Simulation summary

formula & space group & method & result \\
\hline
C$_{7}$H$_{8}$N$_{2}$S & P2$_{1}$/c & r2SCAN+rVV10 & mean Bader atomic volume of carbon 10.3 Å³; mean Bader atomic volume of hydrogen 5.3 Å³; mean Bader atomic volume of nitrogen 14.9 Å³; mean Bader atomic volume of sulfur 32.1 Å³ \\
TaFePd$_{6}$ intermetallic & P4/mmm & DFT-r2SCAN & mean Bader atomic volume of tantalum 12.8 Å³; mean Bader atomic volume of iron 11.2 Å³; mean Bader atomic volume of palladium 15.7 Å³ \\